DFT results

DFT (PBEsol) run on orthorhombic CoTiSi(010) in Pnma, 7.3 Å film finished: workfunction = 4.59 eV
DFT (r2SCAN) run on Mo, slab cut parallel to the (001) plane, about 8 Å thick, with W for the outermost Mo finished: workfunction = 4.15 eV
revPBE run on trigonal NiPdCo(11-20) in P3m1, 5.2 Å film finished: workfunction = 4.08 eV
DFT (PBE) run on B2 HgLa(110), 8.3 Å film finished: workfunction = 3.18 eV
DFT (PBEsol) run on MoSi2-type CuHf2(001) in I4/mmm, 5.5 Å film finished: workfunction = 3.90 eV
DFT (PBEsol) run on hexagonal AuScGe(10-10) in P6_3mc, 3.7 Å film finished: workfunction = 4.55 eV
DFT (PBE) run on tetragonal FeNiRbAs2(100) in I-4m2, 5.7 Å film (remark: doubtful) finished: workfunction = 3.57 eV
DFT (r2SCAN) run on orthorhombic Nb2TaC3(010) in Immm, 8.9 Å film finished: workfunction = 3.45 eV